Calculated properties

Compound, Symmetry, Functional, Total ms (with SOC) [μB per formula unit]
Np5Ge4, P6_3/mcm, r2SCAN, 20.61
Ba5Pt2Ge, I4/mcm, r2SCAN, 0.48